{"formula": "Al₅Mo", "sg": "R3̄c", "case": "complex of a missing aluminum atom and the carbon interstitial, vacancy on the 18e Al site, in a hole beside the vacant site", "xc": "DFT (PBEsol)", "remark": "not checked against measurements", "defect formation energy relative to the lowest-energy C site at the Al-rich limit where a native defect becomes spontaneous [eV]": 1.22, "defect formation energy relative to the lowest-energy C site at the Mo-rich limit where a native defect becomes spontaneous [eV]": 0.50, "formation energy relative to the most stable C site, at the midpoint of the chemical potential range [eV]": 0.76}
{"formula": "Al₈Mo₃", "sg": "C2/m", "case": "complex of a missing aluminum atom and the carbon interstitial, vacancy on the 4i Al site whose nearest neighbor is Al at 2.68 Å, cell with β = 101°", "xc": "DFT (r2SCAN)", "remark": "not checked against measurements; it's magnetic in only some functionals", "defect formation energy relative to the lowest-energy C site at the Al-rich limit where a native defect becomes spontaneous [eV]": 1.88, "defect formation energy relative to the lowest-energy C site at the Mo-rich limit where a native defect becomes spontaneous [eV]": 0.84, "formation energy relative to the most stable C site, at the midpoint of the chemical potential range [eV]": 1.36}
{"formula": "Al₆Re", "sg": "Cmcm", "case": "complex of a missing rhenium atom and the carbon interstitial", "xc": "RPBE", "remark": "not checked against measurements; a host atom left its site as it relaxed; may depend on the cell's size", "defect formation energy relative to the lowest-energy C site at the Al-rich limit where a native defect becomes spontaneous [eV]": 0.00, "defect formation energy relative to the lowest-energy C site at the Re-rich limit where a native defect becomes spontaneous [eV]": 1.61, "formation energy relative to the most stable C site, at the midpoint of the chemical potential range [eV]": 0.34}